Calculated properties

crystal; symmetry; case; theory; result
YGaN2; Pmc21; -; r²SCAN; "density 5.37 g/cm³; energy above competing phases 216 meV/atom; cohesive energy 5.22 eV/atom"
Au2InGa; P21/m; -; r2SCAN+rVV10; "density 12.56 g/cm³; energy above competing phases 14 meV/atom; cohesive energy 3.55 eV/atom; states at Fermi level 0.27 per eV per atom"
Y16RuW7O48; P1; -; r²SCAN; "density 6.36 g/cm³; energy above competing phases 20 meV/atom; cohesive energy 6.89 eV/atom"
BiGaO3; R3c; -; r²SCAN; "density 8.93 g/cm³; energy above competing phases 48 meV/atom; cohesive energy 4.35 eV/atom"
Y2ZnS4; Pnma; -; r²SCAN; "density 3.67 g/cm³; energy above competing phases 17 meV/atom; cohesive energy 5.05 eV/atom"
Hf15AuGe16; Cm; spin-paired calculation; r²SCAN; "density 11.42 g/cm³; cohesive energy 5.61 eV/atom; states at Fermi level 0.31 per eV per atom"
Cu2BeSnTe4; I-4; -; r²SCAN; "density 5.87 g/cm³; energy above competing phases 14 meV/atom; cohesive energy 3.23 eV/atom"
LaUO4; I41/amd; -; r²SCAN; "density 8.83 g/cm³; energy above competing phases 70 meV/atom; cohesive energy 7.14 eV/atom"